Simulation summary

| Formula | Symmetry | System | Functional | Remark | Electron effective mass [electron masses] |
|---|---|---|---|---|---|
| LiI | Fm-3m | -0.75% biaxial strain in the (001) plane | DFT (PBE) | doubtful: the result may owe much to the strain of another method's geometry | 0.56 |